BaRh2Ge2 (101) in I4/mmm, 7.9 Å film; r2SCAN; surface formation energy: 1.24 J/m^2
Sc5HfN4 (100) in C2/m, 6.7 Å film; SG4 (remark: doubtful: it includes the strain energy of another functional's geometry); surface formation energy: 1.27 J/m^2
In2MnTeO8 in Cmmm, (010) surface, 10.4 Å film; PET-OMat-S (machine-learned potential); surface formation energy: 0.39 J/m^2
CoCu5Sn6 in R-3, (11-20) surface, 10.6 Å film; BEEF-vdW (remark: doubtful: it includes the strain energy of another functional's geometry); surface formation energy: 0.88 J/m^2